First-principles data

Q: What does r²SCAN give for a regular Si–O bond near the SiO2/4H-SiC interface on the polar faces, model 3 (0.2 Å into the amorphous SiO2 from interface 1, the Si face, (0001), of 4H-SiC against SiO2, total charge 0, reaction: Si-O + H2O → Si-OH + H-O) (remark: one path at one site in one model; a route with other bond changes is lower; HSE06 and r2SCAN have different tops; not checked against measurements)?
A: The forward reaction barrier is 1.89 eV and the E_a,rev is 2.09 eV.